{"compound": "Ba2S3", "space_group": "I41md", "method": "r2SCAN+U, of the electrons alone, at long wavelengths", "refractive index": 2.213, "birefringence": 0.058}
{"compound": "Zn2Ac3Si4", "space_group": "C2/m", "method": "r2SCAN+rVV10", "shear modulus [GPa]": 61, "Young's modulus [GPa]": 146}